Calculations on hexagonal molybdenum rhenium sulfide (MoReS$_4$) (space group P$\bar{6}$m2) (under 6 GPa) with PBE+D3(BJ) yield an a-axis lattice constant of 3.078 Å, a length of lattice vector c of 11.44 Å, a density ρ of 7.260 g cm⁻³, an average nearest-neighbor distance of 2.382 Å, a shortest Re nearest-neighbour distance of 2.385 Å and a maximum distance from Re to its first-shell neighbors of 2.385 Å. Calculations on tetragonal Mg$_6$AuAg intermetallic (space group P4/mmm) (33% unlike-species pairs, P4/mmm ordering) with PBEsol yield an a-axis lattice constant of 4.271 Å, a length of lattice vector c of 8.394 Å, a density ρ of 4.888 g cm⁻³ and an average nearest-neighbor distance of 2.978 Å. With r2SCAN, we obtain for MgZnV2F10 (space group C2) an a-axis lattice constant of 8.503 Å, a unit-cell parameter b of 6.109 Å, a length of lattice vector c of 7.436 Å, a density ρ of 3.664 g cm⁻³, an average nearest-neighbor distance of 1.922 Å and a β (conventional cell) of 116.5 °. With PBE, we obtain for orthorhombic SnGeO$_4$ (space group Pmn2$_1$) (under biaxial strain of -2.4% in the (001) plane) an a-axis lattice constant of 3.019 Å, a unit-cell parameter b of 9.115 Å, a length of lattice vector c of 4.769 Å, a density ρ of 6.462 g cm⁻³, an average nearest-neighbor distance of 1.957 Å and a shortest Sn nearest-neighbour distance of 2.026 Å. Calculations on monoclinic lithium thallium manganese oxide (LiTlMn$_4$O$_{10}$) (space group Pm) with PBE+U yield an a-axis lattice constant of 4.895 Å, a unit-cell parameter b of 3.616 Å, a length of lattice vector c of 11.52 Å and a β (conventional cell) of 91.60 °. Calculations on orthorhombic niobium tungsten selenide (NbW$_3$Se$_8$) (space group Imm2) (uniaxial strain ε = -4.5% along [001]) with PBE+D3(BJ) yield an a-axis lattice constant of 3.355 Å, a unit-cell parameter b of 25.46 Å, a length of lattice vector c of 5.487 Å, a density ρ of 9.040 g cm⁻³, an average nearest-neighbor distance of 2.518 Å and a shortest W nearest-neighbour distance of 2.507 Å. With PBE, we obtain for hexagonal titanium molybdenum aluminum carbide (Ti$_2$MoAlC$_2$) (space group P6$_3$mc) (under 2.5 GPa) an a-axis lattice constant of 3.038 Å, a length of lattice vector c of 18.46 Å, a density ρ of 5.463 g cm⁻³, an average nearest-neighbor distance of 2.213 Å, a shortest Al nearest-neighbour distance of 2.792 Å and a maximum distance from Al to its first-shell neighbors of 3.038 Å. With PBEsol, we obtain for K2TaNbO6 (space group Pm) (+3% uniaxial strain along [001]) an a-axis lattice constant of 3.968 Å, a unit-cell parameter b of 3.960 Å, a length of lattice vector c of 8.227 Å, a density ρ of 5.755 g cm⁻³, an average nearest-neighbor distance of 2.092 Å and a shortest O nearest-neighbour distance of 1.872 Å. Calculations on hexagonal NaMnP$_3$O$_9$ (space group P$\bar{6}$c2) with PBE+U yield an a-axis lattice constant of 6.608 Å and a length of lattice vector c of 9.972 Å. Calculations on half-Heusler LiZnN with PBEsol yield an a-axis lattice constant of 4.859 Å, a density ρ of 4.997 g cm⁻³ and an average nearest-neighbor distance of 2.104 Å. As measured, it has a = 4.89 Å (C1 type, ordered) and a density of 4.61 g/cm³ (antifluorite type). Calculations on GeSiO4 (space group Cmmm) (+1% biaxial strain in the (001) plane) with PBEsol yield an a-axis lattice constant of 6.123 Å, a unit-cell parameter b of 6.191 Å, a length of lattice vector c of 2.770 Å, a density ρ of 5.211 g cm⁻³, an average nearest-neighbor distance of 1.816 Å and a shortest O nearest-neighbour distance of 1.797 Å. Calculations on monoclinic Ag$_3$Cu$_2$NiSn$_2$ intermetallic (space group Pm) (under biaxial strain of +3% in the (001) plane) with PBEsol yield an a-axis lattice constant of 5.091 Å, a unit-cell parameter b of 4.607 Å, a length of lattice vector c of 5.558 Å, a density ρ of 9.515 g cm⁻³, an average nearest-neighbor distance of 2.693 Å and a shortest Ni nearest-neighbour distance of 2.606 Å. With PBEsol, we obtain for HfZrNbN3 (space group P-3m1) (-1.5% biaxial strain in the (0001) plane) an a-axis lattice constant of 3.120 Å, a length of lattice vector c of 15.68 Å, a density ρ of 10.16 g cm⁻³, an average nearest-neighbor distance of 2.209 Å, a shortest N nearest-neighbour distance of 2.193 Å and a maximum distance from N to its first-shell neighbors of 2.272 Å. Calculations on tetragonal Cd$_5$SeTe$_4$ (space group I4/mmm) (under 2 GPa) with r2SCAN yield an a-axis lattice constant of 4.199 Å, a length of lattice vector c of 29.87 Å, a density ρ of 7.262 g cm⁻³, an average nearest-neighbor distance of 2.905 Å, a shortest Se nearest-neighbour distance of 2.799 Å and a maximum distance from Se to its first-shell neighbors of 2.969 Å. With r2SCAN, we obtain for cubic strontium aluminum bismuth oxide (Sr$_2$AlBiO$_6$) (space group Fm$\bar{3}$m) (under 3 GPa) an a-axis lattice constant of 7.905 Å, a density ρ of 6.820 g cm⁻³, an average nearest-neighbor distance of 2.090 Å, a shortest Al nearest-neighbour distance of 1.893 Å, a maximum distance from Al to its first-shell neighbors of 1.893 Å and a ΔV/V of -1.832 %. With rev-vdW-DF2, we obtain for rhombohedral lead tin sulfide (PbSnS$_3$) (space group R3m) (under biaxial strain of +1.6% in the (0001) plane) an a-axis lattice constant of 3.889 Å, a length of lattice vector c of 28.12 Å, a density ρ of 5.710 g cm⁻³, an average nearest-neighbor distance of 2.673 Å, a shortest Sn nearest-neighbour distance of 2.637 Å and a maximum distance from Sn to its first-shell neighbors of 2.696 Å. Experiment gives unstrained PbSnS3 (orthorhombic, Pnma) a density of 5.96 g/cm³.